At the DFT (r2SCAN) level, an extra P atom in amorphous Ta75Si25 (relaxed from the largest voids, mean over sites) (remark: a learned potential made the glass) shows a Bader charge of P (at rest) of -1.65 e, a Bader volume of P (at rest) of 16.8 Å³, a magnetic moment of P (at rest) of 0 μB and a distance from P to its nearest atom (at rest) of 2.40 Å.
According to DFT (r2SCAN), an P atom occupying an Zr site in amorphous Ru50Zr50 (site-averaged) (remark: a learned potential made the glass) has a Bader charge of P of -0.67 e, a Bader volume of P of 17.2 Å³, a magnetic moment of P of 0 μB and a distance from P to its nearest atom of 2.27 Å.